{"formula": "GaInTe₃", "sg": "No. 36", "case": "ε_[100] = +3%, uniaxial", "xc": "PET-MAD-S 1.6+D3(BJ) (machine-learned potential)", "remark": "without LO-TO splitting", "highest zone-center phonon frequency [cm⁻¹]": 229}